Calculated properties

crystal  space group  system  functional  result
SrLaMgTaO6  P21  (012) surface  r2SCAN meta-GGA  surface energy γ 1.5 J/m²
tetragonal Nb4S4Si (100)  I4/mcm, tetragonal  -  r2SCAN meta-GGA  surface energy γ 0.0 J/m²
monoclinic Gd5O12Ru2  C2/m, monoclinic  -  HSE06 hybrid DFT  theoretical lowest direct bandgap 2.11 eV
MoP2  Cmc21  -  r2SCAN meta-GGA  atomic volume 15 Å³ per atom
orthorhombic CuRb2Te4V  Fddd, orthorhombic  -  DD-r2SCANH with spin-orbit coupling  theoretical band-gap energy 1.5 eV
tetragonal Ba2Br2H5KNa2  I4/mmm, tetragonal  -  HSE06 hybrid DFT  theoretical lowest direct bandgap 4.32 eV
Hf3Zr3O10Se2  Pc  (210) surface  r2SCAN+rVV10  surface energy γ 1.6 J/m²
monoclinic Ga2InTe3  C2/m, monoclinic  cadmium incorporated on the indium sublattice (CdIn)  the study of a defect (r2SCAN+rVV10, along one configuration coordinate)  Huang-Rhys factor of the defect 8.4; room-temperature linewidth of the acceptor emission band 0.22 eV